InTe (P63/mmc) / r2SCAN meta-GGA / net magnetization 0.00 μB per atom
cubic Ra₂CaWO₆ (Fm-3m), temperature: 900, bands: hse06, carriers: electrons, doping: 19 / r2SCAN's bands fitted to HSE06's (with spin-orbit coupling) / electronic band gap used (HSE06 hybrid functional, spin-orbit effects included) 4.25 eV